1. AlMn5 in Cmmm, #65: DFT (r2SCAN) imaginary part of the dielectric constant due to interband transitions at 0.5 eV 61, imaginary part of the dielectric constant due to interband transitions at 0.75 eV 40, imaginary part of the dielectric constant due to interband transitions at 1 eV 35, imaginary part of the dielectric constant due to interband transitions at 1.25 eV 33, imaginary part of the dielectric constant due to interband transitions at 1.5 eV 23, imaginary part of the dielectric constant due to interband transitions at 2 eV 19
2. AlRuTi6 in C2/m, #12: DFT (r2SCAN) imaginary part of the dielectric constant due to interband transitions at 3 eV 17, imaginary part of the dielectric constant due to interband transitions at 5 eV 9.2
3. SnPt2Sc2 in C2/c, #15: DFT (r2SCAN) imaginary part of the dielectric constant due to interband transitions at 3 eV 14, imaginary part of the dielectric constant due to interband transitions at 5 eV 9.2
4. Ga3Pd4Sr2Sb in P-4m2, #115: DFT (r2SCAN) imaginary part of the dielectric constant due to interband transitions at 0.5 eV 79, imaginary part of the dielectric constant due to interband transitions at 0.75 eV 52, imaginary part of the dielectric constant due to interband transitions at 1 eV 36, imaginary part of the dielectric constant due to interband transitions at 1.25 eV 29, imaginary part of the dielectric constant due to interband transitions at 1.5 eV 28, imaginary part of the dielectric constant due to interband transitions at 2 eV 11